amorphous Al2O3 film surface with an areal OH density of 7.2/nm², reaction [C2H5S]* + Mo(CO)6 → [C2H5S]Mo(CO)5* + CO at a full inhibitor layer of ethanethiol (bound by EtSH + OH* → C2H5S* + H2O; 4.5 per nm²), less one molecule per cell,, 1.11 nm² periodic slab, gas held at 10 Pa / transition-state theory on HSE06-D3(BJ)//r2SCAN+rVV10 (remark: not checked against measurements; one patch of a glass that a learned potential made; the slab has a lower form; with estimated vibrations) / log10 of the site-normalised net rate (s⁻¹) at 150 °C, parallel reactions not considered: -7.5 / log10 of the site-normalised net rate (s⁻¹) at 250 °C, parallel reactions not considered: -6.0 / log10 of the site-normalised net rate (s⁻¹) at 350 °C, parallel reactions not considered: -5.0
amorphous SiO2 with a methylated surface, used as a model of SiOCH, having 2.8 Si-CH3 and 1.4 OH per square nanometer, reaction O-H* + MoCl5 → O-MoCl4* + HCl, 1.45 nm² periodic slab, gas held at 10 Pa / transition-state theory on r2SCAN+rVV10 (remark: this method missed its lab check on sticking probabilities; one patch of a glass that a learned potential made; the slab may have a lower form) / log10 of the site-normalised net rate (s⁻¹) at 150 °C, parallel reactions not considered: 1.3 / log10 of the site-normalised net rate (s⁻¹) at 250 °C, parallel reactions not considered: 0.8 / log10 of the site-normalised net rate (s⁻¹) at 350 °C, parallel reactions not considered: 0.5 / log10 of the site-normalised net rate (s⁻¹) at 450 °C, parallel reactions not considered: 0.3